formula & symmetry & system & functional & remark & change in work of separation per Mn solute atom vs. the undoped crystal, without surface relaxation [eV] & ideal cleavage strength (rigid separation, estimated at the opening where the r2SCAN stress peaks) [GPa] & relative change in peak traction compared with the pure crystal, estimated at the r2SCAN peak opening [%] \\
\hline
Cu & Fm-3m & cleavage through a sheet of Mn on Cu sites in the (111) plane, 6.03 Mn per nm² or 1 per 3 primitive cells of the plane, neutral cell, cut between atomic planes 2.06 Å apart & RPBE on rescaled r2SCAN geometries & not checked against measurements & 0.10 & 17.7 & 2.3 \\